- second transition state in the aqueous cleavage of the Si-Si bond of SiH2F-SiH3 (a cluster model of silicon) by water (helped by H3PO4), 3 further explicit waters, etchant at 1 mol/L, associative path; at this point: Si-Si breaks: B3LYP-D4/C-PCM (remark: the vibrations don't confirm a saddle) Si–Si(leaving group) distance 3.288 Å
- the third transition state in the aqueous cleavage of the Si-Si bond of SiHF-Si on an edge of a ten-atom cage cut from silicon and capped with H, as on a (100) face (a cluster model of silicon) by F⁻ with NH4⁺, 3 further explicit waters, etchant at 1 mol/L, its parts already together, associative path; at this point: Si-O forms: B3LYP-D4/C-PCM Si–Si(leaving group) distance 5.182 Å, imag. freq. (abs. value) 51 1/cm, incipient Si–O bond length 2.364 Å, angle between the forming bond and the leaving-group bond 29 °
- first intermediate in the aqueous cleavage of the Si-Si bond of SiH3-SiH3 (a cluster model of silicon) by F⁻, 1 further explicit water, etchant at 1 mol/L, associative path; at this point: adduct: B3LYP-D4/C-PCM Si–Si(leaving group) distance 2.349 Å, length of the new Si-F bond 2.023 Å, new bond–leaving group bond angle 82 °
- second transition state in the aqueous cleavage of the Si-Si bond of SiF3-Si(SiH3)2GeH3 (a cluster model of SiGe) by water, 3 further explicit waters, in pure water, associative path; at this point: Si-Si breaks and 2 H transfers: B3LYP-D4/C-PCM Si–Si(leaving group) distance 3.249 Å, imag. freq. (abs. value) 111 1/cm
- first transition state in the aqueous cleavage of the Si-Si bond of SiH-Si at a corner of a ten-atom cage cut from silicon and capped with H, as on a (111) face (a cluster model of silicon) by OH⁻ with N(CH3)4⁺, 3 further explicit waters, etchant at 1 mol/L, its parts already together, associative path; at this point: Si-O forms: B3LYP-D4/C-PCM Si–Si(leaving group) distance 2.404 Å, imag. freq. (abs. value) 108 1/cm, incipient Si–O bond length 2.519 Å, angle between the forming bond and the leaving-group bond 175 °
- second transition structure in the aqueous cleavage of the silicon-silicon bond of SiH2(OH)-SiH3 (a cluster model of silicon) by NH2O⁻, 3 further explicit waters, etchant at 1 mol/L, associative path; at this point: Si-Si breaks: B3LYP-D4/C-PCM Si–Si(leaving group) distance 3.225 Å, imag. freq. (abs. value) 94 1/cm
- fourth transition state in the aqueous cleavage of the Si-Si bond of Si(SiH3)2F-SiH3 (a cluster model of silicon) by NH2O⁻, 3 further explicit waters, etchant at 1 mol/L, associative path; at this point: H transfer: B3LYP-D4/C-PCM Si–Si(leaving group) distance 4.081 Å, imag. freq. (abs. value) 1090 1/cm
- third transition state in the aqueous cleavage of the Si-Si bond of SiH(OSiH3)2-SiH3 (a cluster model of silicon's native oxide) by OH⁻ with N(CH3)4⁺, 3 further explicit waters, etchant at 1 mol/L, its parts already together, associative path; at this point: H transfer: B3LYP-D4/C-PCM Si–Si(leaving group) distance 4.029 Å, imag. freq. (abs. value) 974 1/cm
- the first transition state in the aqueous cleavage of the Si-Si bond of SiF3-SiH2CH3 (a cluster model of carbon-doped silicon) by HF, 3 further explicit waters, etchant at 1 mol/L, associative path; at this point: Si-F forms and H transfer: B3LYP-D4/C-PCM Si–Si(leaving group) distance 2.333 Å, imag. freq. (abs. value) 139 1/cm, incipient Si–F bond length 2.412 Å, angle between the forming bond and the leaving-group bond 76 °
- the second intermediate in the aqueous cleavage of the Si-Si bond of SiH-Si at a corner of a ten-atom cage cut from silicon and capped with H, as on a (111) face (a cluster model of silicon) by OH⁻ with N(CH3)4⁺, 3 further explicit waters, etchant at 1 mol/L, its parts already together, associative path; at this point: with the bond broken and a new group on the center: B3LYP-D4/C-PCM Si–Si(leaving group) distance 2.941 Å, length of the new Si-O bond 1.738 Å, new bond–leaving group bond angle 172 °
- intermediate in the aqueous oxidation of the Si-Si bond of Si(OH)3-Si(SiH3)(GeH3)2 (a cluster model of SiGe) by H2O2, 3 further explicit waters, etchant at 1 mol/L, multistep oxidation; at this point: adduct: B3LYP-D4/C-PCM Si–Si(leaving group) distance 2.378 Å
- second transition state in the aqueous oxidation of the Si-Si bond of SiHF2-SiH3 (a cluster model of silicon) by H2O2 with HCl, 3 further explicit waters, etchant at 1 mol/L, its parts already together, multistep oxidation; at this point: 2 Si-O bonds form, Si-Si breaks, O-O breaks and H transfer: B3LYP-D4/C-PCM Si–Si(leaving group) distance 2.426 Å, imag. freq. (abs. value) 451 1/cm, incipient Si–O bond length 2.862 Å, angle between the forming bond and the leaving-group bond 106 °